DFT results

Calculations on ordered BaI₁.₅Br₀.₅ [C2/m] with r2SCAN+rVV10 yield an electron mass (along b) of 0.95 m_e, an electron mass (at 2° from c) of 1.1 m_e and an electron mass (at 2° from the normal to the bc plane) of 2.6 m_e.

With DFT (r2SCAN), we obtain for Cs₃PO₃S [P2₁/m] an electron mass (at 21° from [10−1]) of 0.38 m_e, an electron mass (along b) of 0.48 m_e and an electron mass (at 2° from [101]) of 0.51 m_e.

Calculations on Ba3TeO6 [R-3] with DFT (r2SCAN) yield an electron mass (in the ab plane) of 0.53 m_e and an electron mass (along c) of 0.59 m_e.

Calculations on ZnCoMnF₆ [P3̄1c] with r2SCAN+U yield an electron mass (in the ab plane) of 0.54 m_e and an electron mass (along c) of 0.61 m_e.

Calculations on CsNpSn₂Br₈ [P1̄] with r2SCAN+rVV10 yield an electron mass (at 4° from [1−10]) of 32 m_e.

With r2SCAN+rVV10, we obtain for C7H4N2O2S2 [P21/c] an electron mass (at 11° from the normal to the ab plane) of 6.8 m_e and an electron mass (at 11° from a) of 16 m_e.

With r2SCAN+rVV10, we obtain for CeInTe2 [R-3m] an electron mass (in the ab plane) of 10 m_e and an electron mass (along c) of 29 m_e.

With DFT (r2SCAN), we obtain for Ca₄BiO(PO₄)₃ [P2₁/m] an electron mass (at 4° from [10−1]) of 0.97 m_e, an electron mass (along b) of 2.2 m_e and an electron mass (at 4° from [101]) of 5.4 m_e.

Calculations on CaEu(OH)₂I₂ [Cm] with DFT (r2SCAN) yield an electron mass (at 10° from the normal to the bc plane) of 0.32 m_e, an electron mass (along b) of 0.33 m_e and an electron mass (at 10° from c) of 0.34 m_e.

Calculations on Mg₃V₂O₈ [Cmce] with DFT (r2SCAN) yield an electron mass (along c) of 4.5 m_e, an electron mass (along a) of 8.5 m_e and an electron mass (along b) of 18 m_e.

Calculations on LiBH₂ [Cm] with DFT (r2SCAN) yield an electron mass (at 11° from the normal to the ab plane) of 0.28 m_e, an electron mass (at 11° from a) of 0.82 m_e and an electron mass (along b) of 1.1 m_e.

With r2SCAN+rVV10, we obtain for C19H15BrO3 [P-1] an electron mass (at 7° from the normal to the bc plane) of 2.2 m_e, an electron mass (at 7° from [01−1]) of 13 m_e and an electron mass (at 6° from [011]) of 15 m_e.

With DFT (r2SCAN), we obtain for KLiU₂S₅ [I4/mcm] an electron mass (in the ab plane) of 6.9 m_e and an electron mass (along c) of 49 m_e.

With r2SCAN+U, we obtain for Cd₂FeGeO₄ [P1] an electron mass (at 6° from a) of 0.48 m_e, an electron mass (at 3° from [01−1]) of 0.95 m_e and an electron mass (at 6° from [1−1−1]) of 2.1 m_e.

With DFT (r2SCAN), we obtain for K₂CdSi [Cmcm] an electron mass (along c) of 0.32 m_e, an electron mass (along a) of 0.66 m_e and an electron mass (along b) of 1.8 m_e.

Calculations on KAc₂(IO₆)(O₂) [P2/m] with DFT (r2SCAN) yield an electron mass (along b) of 0.49 m_e, an electron mass (at 11° from [101]) of 0.77 m_e and an electron mass (at 18° from [10−1]) of 1.9 m_e.